Calculated properties

Er2 Se2 Te1 (space group Immm, #71) / r²SCAN+rVV10 / valence-band separation E_v1 − E_v2 0.11 eV
Au2 Se2 Sr1 (space group I41/amd, #141) / r²SCAN+rVV10 / valence-band separation E_v1 − E_v2 0.00 eV
Br3 Cs1 In1 Li1 (space group P21/m, #11) / r²SCAN+rVV10 / valence-band separation E_v1 − E_v2 0.31 eV
Ba3Ti2O7 (space group Fmm2) / DFT (r2SCAN) / valence-band separation E_v1 − E_v2 0.01 eV
Ge1 Mg1 O6 W1 (space group P-31c, #163) / DFT (r2SCAN) / valence-band separation E_v1 − E_v2 0.00 eV
F8 Li4 Zr1 (space group Pnma, #62) / DFT (r2SCAN) / valence-band separation E_v1 − E_v2 0.00 eV
Au1 F6 H1 K2 (space group P-1, #2) / DFT (r2SCAN) / valence-band separation E_v1 − E_v2 0.03 eV
Cd2 Cs3 F9 Sn1 (space group P-3m1, #164) / DFT (r2SCAN) / valence-band separation E_v1 − E_v2 2.64 eV